Computed values

Q: What does DFT-PBEsol give for Ba3CoO8SrTi (No. 38)?
A: The net magnetic moment μ is 0.07 Bohr magnetons per atom.

Task: estimate the DFT-HSE06 result for orthorhombic bismuth manganese trioxide.
Answer: net magnetic moment μ 0.80 Bohr magnetons per atom
As measured, BiMnO3 (perovskite) has a saturation moment per atom of 0.72 μB.

Q: What does DFT-HSE06 give for RuTlTeO6 (P312)?
A: The net magnetic moment μ is 0.12 Bohr magnetons per atom.

Task: estimate the DFT-r2SCAN result for a (10-10)-cut slab of Ca2InPd4Sn (~8 Å thick, outermost Ca replaced by Eu).
Answer: net magnetic moment μ 0.91 Bohr magnetons per atom

Q: What does DFT-HSE06 give for W2Fe3Si (P63/mmc)?
A: The net magnetic moment μ is 1.34 Bohr magnetons per atom.

Task: estimate the DFT-HSE06 result for the (001) surface of In2IrO6 (No. 136) (thickness t = 9.8 Å).
Answer: net magnetic moment μ 0.33 Bohr magnetons per atom

Q: What does DFT-PBEsol give for the (11-20) surface of CoF6Rh (No. 148) (thickness t = 5.0 Å)?
A: The net magnetic moment μ is 0.50 Bohr magnetons per atom.

Task: estimate the DFT-r2SCAN result for the (110) surface of Sc4FeZn3 (P4/mmm) (9.1 Å film).
Answer: net magnetic moment μ 0.10 Bohr magnetons per atom